First-principles data

PBEsol run on CoFe4Ni3 in C2, no. 5 finished: net moment = 1.69 μB/atom
r2SCAN run on Rb2SrSn2Se4 in C2/m, no. 12 finished: mean electron mass = 0.33 m_e
r2SCAN run on K4NaLiB2P4 in Cm, no. 8, at 3 gigapascals finished: volume = 23.3 Å³/atom
MS-B86bl run on MnIrO4 in P2/m, no. 10 (remark: doubtful: it includes the strain energy of another functional's geometry) finished: energy of formation = -0.94 eV/atom
PBEsol run on Ti3MoGa2 in Cmmm, no. 65 finished: energy of formation = -0.48 eV/atom
vdW-DF3-opt1 run on Ba2Ti2SnO8 in C2/m, no. 12 finished: calculated smallest direct gap = 2.783 eV
r2SCAN run on Sn4Se3Te in Cmmm, no. 65, +2.4% equibiaxial strain in (010) finished: longest distance from Se to its first shell of neighbours = 3.127 Å, strain normal to the (010) plane = -0.304 %
PBEsol run on Al8PAs3Sb4 in C2, no. 5 finished: bulk modulus = 64 GPa
r2SCAN run on Mg3HgAg2 in P4/mmm finished: reflectance at 589 nm = 85.50 %, refractive index at 589 nm = 1.143, refractive index at 193 nm = 0.517, extinction coefficient at 193 nm = 1.411
MACE-MPA-0 (machine-learned potential) run on Ti2NbVO8 in P2/m, +1.5% biaxial strain in the (001) plane finished: energy relative to the unstrained cell = 3.955 meV/atom, mean in-plane stress, positive in tension = 3.765 GPa
r2SCAN run on Hf3Ge2 in P4/mbm, no. 127, at 7.5 gigapascals finished: volume = 17.9 Å³/atom
AM05 run on Ca2ZnSn in Fm-3m finished: shear modulus (Hill average) = 28.85 GPa, Young's modulus (Hill average) = 69.23 GPa, elastic constant C11 = 65.58 GPa, elastic constant C12 = 24.85 GPa, elastic constant C44 = 36.44 GPa, Poisson's ratio (Hill average) = 0.200